Calculated properties

We ran rev-vdW-DF2//r²SCAN+rVV10 on the β-Si$_3$N$_4$(0001) surface bearing 6.0 OH and 6.0 NH per nm², with adsorbed B$_2$H$_6$ (0.67 intact molecules per nm²) (remark: not checked against measurements; the surface is metastable, as it has a lower form) and found that its E$_{ads}$ (negative for stable adsorption) is -0.26 eV. When NH3 adsorbed on bare WC(0001), ending in W (coverage 1.14 per nm², intact) is calculated with r²SCAN+rVV10 (remark: this method missed its lab check), the E$_{ads}$ (negative for stable adsorption) is -1.33 eV. We ran r²SCAN+rVV10//rev-vdW-DF2 on AlH$_2$(N(CH$_3$)$_2$) adsorption on Al-terminated Al$_3$Ta(110) (remark: the same calculation in rev-vdW-DF2 missed its lab check) and found that its adsorption energy (negative values indicate binding) is -2.74 eV and its formation energy referenced to solid Al and gas-phase CH$_4$, NH$_3$ and H$_2$ is 0.01 eV. When acetone adsorbed on α-cristobalite SiO2(101) with 4.9 single silanols per nm² (0.61 intact molecules per nm²) is calculated with rev-vdW-DF2//r²SCAN+rVV10 (remark: the same calculation in r2SCAN+rVV10 missed its lab check), the E$_{ads}$ (negative for stable adsorption) is -0.77 eV. When adsorbed Si$_2$Cl$_6$ on clean TiN(100) (0.86 intact molecules per nm²) is calculated with rev-vdW-DF2 (remark: the same calculation in r2SCAN+rVV10 missed its lab check; partly dissociated, with a bond stretched by over 18%), the E$_{ads}$ (negative for stable adsorption) is -2.85 eV. We ran r²SCAN+rVV10 on atomic Cl adsorbed on clean W(110) (coverage of 0.88 nm⁻²) (remark: this method missed its lab check) and found that its E$_{ads}$ (negative for stable adsorption) is -4.43 eV and its binding energy relative to ½ Cl$_2$ (negative = more stable than ½ Cl$_2$) is -3.12 eV. We ran r²SCAN+rVV10//rev-vdW-DF2 on CO* on Al/Sc-terminated Al$_3$Sc(111) (remark: the same calculation in rev-vdW-DF2 missed its lab check; some starts fell apart, so it may be short-lived) and found that its adsorption energy (negative values indicate binding) is -1.15 eV and its formation energy relative to CH$_4$(g), H$_2$O(g) and H$_2$(g) is 1.92 eV. When SiCl3N(CH3)2 adsorbed on Si-terminated TaSi2(10-12) is calculated with rev-vdW-DF2 (remark: this method missed its lab check), the adsorption energy (negative values indicate binding) is -0.73 eV and the formation energy referenced to gas-phase CH$_4$, NH$_3$, SiH$_4$, HCl and H$_2$ is -1.82 eV. When C$_6$H$_6$ adsorbed on the Si-terminated (112) surface of tetragonal WSi$_2$ is calculated with optB88-vdW//rev-vdW-DF2 (remark: the same calculation in rev-vdW-DF2 missed its lab check), the adsorption energy (negative values indicate binding) is -0.99 eV and the formation energy relative to CH$_4$(g) and H$_2$(g) is 5.29 eV. We ran r²SCAN+rVV10 on PH$_3$ adsorbed on bare rutile-phase SnO$_2$(110) (0.78 intact molecules per nm²) (remark: not checked against measurements; electrons probably enter the slab's conduction band, so it's sensitive to the cell and method; a lower structure may have been missed; depends on the slab's thickness) and found that its E$_{ads}$ (negative for stable adsorption) is -1.00 eV. We ran ωB97M-V//r²SCAN+rVV10 on RuCp2 adsorbed on Si(111), with one H on each top Si atom (0.87 intact molecules per nm²) (remark: not checked against measurements) and found that its E$_{ads}$ (negative for stable adsorption) is -0.49 eV. We ran r²SCAN+rVV10 on SiH3(NEt2) adsorbed on bare Mo(110) (0.89 intact molecules per nm²) (remark: this method missed its lab check; at best metastable, as a reacted form is lower in r2SCAN+rVV10) and found that its E$_{ads}$ (negative for stable adsorption) is -3.41 eV. When Zr(NMe2)4 adsorbed on a free monolayer of MoS2 (0.72 intact molecules per nm²) is calculated with RPBE-D3//r²SCAN+rVV10 (remark: not checked against measurements), the E$_{ads}$ (negative for stable adsorption) is -0.85 eV. We ran vdW-DF2 on 3-hexyne adsorbed on Ru(0001), with a full layer of H in fcc hollows (0.99 intact molecules per nm²) (remark: not checked against measurements; at best metastable, as a reacted form is lower in r2SCAN+rVV10; a bond of the surface opens) and found that its E$_{ads}$ (negative for stable adsorption) is -0.61 eV. When H$_2$O* on Ni/Si-terminated NiSi(111) is calculated with optB88-vdW//rev-vdW-DF2 (remark: the same calculation in rev-vdW-DF2 missed its lab check), the adsorption energy (negative values indicate binding) is -0.56 eV. We ran HSE06-D3//r²SCAN+rVV10 on HCl adsorbed on 4H-SiC(000$\bar{1}$) with monolayer H termination of the top C atoms (1.02 intact molecules per nm²) (remark: not checked against measurements) and found that its E$_{ads}$ (negative for stable adsorption) is -0.22 eV.